r2SCAN on r2SCAN+rVV10 geometries gives a free-standing (-111) film of 6 cation layers cut from monoclinic (P21/c) ZrO2 (bare, doped with 1 Ti for Zr per 44 Å² cell, dopants in the outermost cation layer) (remark: not checked against measurements) an energy of solution of rutile TiO2 with formation of monoclinic ZrO2 of 0.215 eV per Ti and a dopant-induced shift in the vacuum-level step ΔE_vac (dopant side minus far side) of 0.21 eV.
r2SCAN on r2SCAN+rVV10 geometries predicts that a vacuum-separated HfO2 (101) slab containing 6 cation planes and constructed from the tetragonal structure (space group P42/nmc) (indexed on a 3.6 × 3.6 × 5.2 Å cell, bare, doped with 1 Ti for Hf per 45 Å² cell, dopants in the outermost cation layer) (remark: not checked against measurements; includes the doped film's leaving its phase) has an energy of solution of rutile TiO2 with formation of monoclinic HfO2 of -0.913 eV per Ti and a dopant-induced shift in the vacuum-level step ΔE_vac (dopant side minus far side) of 2.42 eV.
r2SCAN+rVV10 gives a free-standing (100) film of 6 cation layers cut from polar orthorhombic (Pca21) Hf0.5Zr0.5O2 (polar axis c, Hf and Zr in alternate planes, 1×2 cell, bare, doped with 1 Ti for Hf per 51 Å² cell, dopants in the middle layers) (remark: not checked against measurements; the doped film is only metastable) an energy of solution of rutile TiO2 with formation of monoclinic HfO2 of 0.021 eV per Ti.